Computed values

Task: estimate the PBEsol on HSE06 geometries result for the point defect Fe_Ga in IGZO (space group P2/m) (Ga and Zn ordered in rows, charge 0, spin 5/2, about Cs symmetry, nucleus: Ga with 5 O at 1.87 to 2.17 Å, 3.31 Å from the atom with the most spin, mean of 2 alike) (remark: the isotropic part lacks core polarization).
Answer: ⁶⁹Ga isotropic hyperfine coupling 11.9 MHz and Ga-69 dipolar hyperfine constant A_dip (A∥ = A_iso + 2A_dip) 0.91 MHz

Task: estimate the rev-vdW-DF2//r²SCAN+rVV10 result for the etch step *TiF + *F → TiF2(g) (the Ti is an adatom, and takes F from the terrace) on F-covered Ti(0001) (7.6 F atoms per nm² on the terrace) (1.19 nm² surface cell) (remark: not checked against measurements; its electronic state is in doubt; r2SCAN+rVV10's magnetism here may be an artefact; the open-shell product is less sure).
Answer: E_des of the gaseous product 4.07 eV and desorption energy of the gaseous product relative to its most stable adsorbed state found 4.26 eV

Task: estimate the r²SCAN result for a vacancy of Si in Si2N2O (space group Cmc21) (net spin 0 μB at charge 0 and 1 μB at charge -1, in a metastable form at charge 0) (remark: a lower electronic state was found; one charge is never the lowest (negative U); the carrier changes its orbital on the way; from an extrapolated curve; such barriers missed their lab check, and real ones can be far lower).
Answer: classical barrier to hole trapping by the defect in charge state -1, from configuration-coordinate curves 0.05 eV

Task: estimate the PBE0-D3(BJ)//ωB97X-D3(BJ) result for gaseous Rh(SiH3)(CO) (name: carbonyl(silyl)rhodium) (remark: not checked against measurements).
Answer: vertical ionization energy 8.12 eV, adiabatic ionization energy (AIE) 7.78 eV, vertical electron affinity 0.71 eV, adiabatic electron affinity 1.37 eV and VDE of the anion 2.62 eV

Task: estimate the optB88-vdW//r²SCAN+rVV10 result for the reaction HfCp(NMe2)3 → Hf(NMe2)3* + C5H5* (HfCp(NMe2)3 = (cyclopentadienyl)tris(dimethylamido)hafnium) on H-covered Ru(0001) (1 ML, fcc sites) (1.01 nm² supercell) (remark: r2SCAN+rVV10 missed its lab check on barriers; a lower, reacted state exists; crowded by its periodic images).
Answer: activation energy Ea referenced to the adsorbed state 1.85 eV

Q: What does rev-vdW-DF2 give for decomposition of adsorbed Ti(NH2)(HI) to adsorbed Ti(NH2) and adsorbed HI on N/Ti-terminated TiN(100) (remark: this method puts whole depositions too far uphill)?
A: The reaction energy at infinite separation of the adsorbed species is 0.65 eV.

Q: What does r²SCAN+rVV10 give for Cu_6 cluster on Si(100)-(2×1) with Cl on both dimer atoms, one apiece (remark: this method missed its lab check; reactions weren't searched for, so a lower one may exist)?
A: The energy of a surface-bond-breaking form relative to the ground-state intact form is -2.93 eV.

Q: What does r²SCAN give for a suspended (110)-oriented film, 0.76 nm in thickness, of copper (space group Fm-3m) (6-atomic-layer slab, ordered N adsorption on the top side at a coverage of 5.5 × 10¹⁴ atoms/cm²) (remark: not checked against measurements; the adsorbed layer is unstable against desorbing as molecules)?
A: The adsorption energy per N atom relative to ½ N2 (negative = bound, no ZPE) is 1.00 eV.

Q: What does r²SCAN give for zb-AlN:Sc with Sc on 50% of cation sites (fully relaxed, single Al24Sc24N48 SQS) (remark: not checked against measurements)?
A: The energy relative to the wurtzite-type (B4) structure is 29.2 meV per formula unit.

Task: estimate the PBEsol + a Boltzmann size-effect model result for L10 PtCd (Fuchs–Sondheimer p = 0, no grain-boundary scattering, averaged over orientations) (remark: not checked against measurements; its bulk resistivity comes from a calculation that missed its lab check).
Answer: thin-film resistivity at 295 K and 5 nm thickness 13.0 μΩ-cm, thin-film resistivity at 295 K and 10 nm thickness 8.78 μΩ-cm, thin-film resistivity at 295 K and 20 nm thickness 6.36 μΩ-cm and thin-film resistivity at 295 K and 50 nm thickness 4.74 μΩ-cm

Task: estimate the r²SCAN + Boltzmann transport with a constant mean free path result for Ti2ReB2 (space group P4/mbm) (r2SCAN-relaxed structure) (remark: this method missed its lab check; the bands' parts of the mean Hall coefficient nearly cancel, so unequal scattering could change even its sign; so anisotropic that a polycrystal's value can lie far from the mean).
Answer: apparent carrier density 1/(e·abs(⟨RH⟩)) at 295 K 5.24 ×10²² cm⁻³ and μH(295 K) per nm of mean free path 0.646 cm² V⁻¹ s⁻¹

Task: estimate the HSE06+rVV10 on r²SCAN+rVV10 geometries result for Nb (single atom) / free-standing pristine hexagonal SiO2 bilayer (adatom at its adsorption site, supercell with 84 sheet atoms).
Answer: HOMO level, with the atom-side vacuum level as zero -3.92 eV and bottom empty electronic level, measured from the vacuum level on the side where the atom sits -2.51 eV